* S on Si's site with added H near the interface of SiO2 on Si0.75Ge0.25(001) strained to Si, z = 3.9 Å into Si0.75Ge0.25, with z = 0 at interface 1: r2SCAN (remark: one site in one model; shallow levels aren't counted) stable charge state at the VBM of Si0.75Ge0.25 1 e, stable defect charge state at EF = EC of Si0.75Ge0.25 0.00 e
* cubic MgO [Fm-3m], sodium dopant on a magnesium site complexed with a sodium dopant on a magnesium site, most favourable atomic arrangement for each defect charge: DD-r2SCAN (remark: the supercell may bias an open shell's anisotropy; not checked against measurements) lowest principal elastic dipole moment at charge 0 (positive sign: defect expands the lattice) 8.1 eV, middle principal value of the elastic dipole tensor Pij at q = 0 (positive = expands the crystal) 14.4 eV, largest principal value of the elastic dipole tensor in charge state 0 (positive for lattice expansion) 16.3 eV
* gas-phase dissociation NbEtCl4 → NbCl4 + C2H5: CCSD(T)//ωB97X-D3(BJ) (remark: not checked against measurements; some of this molecule's thresholds have a large triples correction) bond dissociation energy (BDE) at 0 K 1.65 eV
* SiH2I adsorbed on Co/Si-terminated CoSi(100) precovered with 3.2 Me-amd per nm², 1.56 nm² cell, Me-amd: N,N'-dimethylacetamidinate: rev-vdW-DF2 (remark: the layer has a lower arrangement that the search missed) q_ads (Bader) -0.32 e, change in surface work function after adsorption 0.86 eV, highest unscaled harmonic adsorbate frequency ω_max 2083 cm-1
* alpha-Al2O3 [R-3c], V on Al's site, charge +2, no free-carrier scattering, 1e20 defects/cm³, 300 K, relaxation-time approximation: PBEsol (partly with r2SCAN force constants) + T-matrix and Boltzmann transport (remark: the same calculation in r2SCAN missed its lab check on dopants that give free carriers; the defect's scattering is probably a little low) cut-off frequency below which phonon modes account for 50% of the lattice heat conduction 4.1 THz, Λph at 50% cumulative κph 60 nm
* wurtzite AlN, yttrium dopant on an aluminum site complexed with a zirconium dopant on an aluminum site, charge 0, spin 1/2, about Cs symmetry, nucleus: Zr with 5 N at 2.05 to 2.72 Å, part of the defect and with the most spin: PBEsol on HSE06 geometries (remark: not checked against measurements; the sign means little, as η is near 1) ⁹¹Zr quadrupole coupling constant CQ 12.4 MHz
* Al(C2H5)3I* → Al(C2H5)3* + I* on Al/Cu-terminated η2-CuAl(001) (axes b < c < a): harmonic transition-state theory on rev-vdW-DF2 (remark: this method missed its lab check on barriers; only an estimate, as no saddle converged) log10 of the forward rate coefficient in s⁻¹ at 200 °C 7.9, log10 of the forward rate coefficient in s⁻¹ at 300 °C 8.9, log10 of the forward rate coefficient in s⁻¹ at 400 °C 9.5, 300 °C reverse rate constant per site at unit coverages, log10(k/s⁻¹) 5.7
* Cl/NH-terminated β-Si3N4(0001) (6.0 Cl/nm², 6.0 NH/nm²), etch step (*N)SiCl3 + HF(g) → *NH + SiCl3F(g) (HF breaking the last Si-N back bond; once the site has reacted with 2 HCl), simulation box with 1.50 nm² in-plane area: HSE06-D3(BJ)//r2SCAN+rVV10 (remark: includes the strain of a crowded layer; one edge is a state of the slab's back) bottom of the slab's unoccupied states relative to vacuum at the end of the step, with any evolved gas removed -1.90 eV
* HfSiO4 [I41/amd], Cu on Hf's site, net spin 2 μB at charge -1 and 1 μB at charge -2: DD-r2SCAN (remark: such barriers missed their lab check, and real ones can be far lower) Marcus-theory energy barrier to hole capture, initial charge -2 0.16 eV
* a-InGaZnO (In:Ga:Zn = 1:1:4), Zn atom (bonded to 4 O at 1.95 to 2.03 Å), defect-free, melt-quenched sample 6: r2SCAN with semicore states (remark: such values missed their lab check; a learned potential made the glass) nuclear quadrupole coupling constant C_Q of ⁶⁷Zn -6.3 MHz
* surface reaction MoOCl3_ads → MoOCl2_ads + Cl_ads on Mo(110) with 14.3 × 10¹⁴ cm⁻² of preadsorbed Zn, slab area 1.12 × 10⁻¹⁴ cm² per cell: rev-vdW-DF2 (remark: this method missed its lab check on clean surfaces' barriers) intrinsic activation energy of the surface step, from the adsorbed reactant 0.24 eV, ETS relative to the gas-phase reactant -1.56 eV, transition-state destabilization relative to the clean surface, both energies referenced to the gas (positive = less stable) 3.60 eV
* a shorted capacitor of polar (Pca21) Hf0.5Zr0.5O2 (001) between O-ended RuO2(100) electrodes, 8 cation planes thick, ordered alloy, rutile RuO2 strained to fit the film, abrupt single-domain model, polarization counted from cubic fluorite, with 1/2 O removed and 1/2 F added for each outermost cation at its top interface, polarized away from the top interface: TASK on r2SCAN+rVV10 geometries (remark: not checked against measurements; sensitive to spin) out-of-plane electric field in the film (negative when opposite to the polarization) -7.1 MV/cm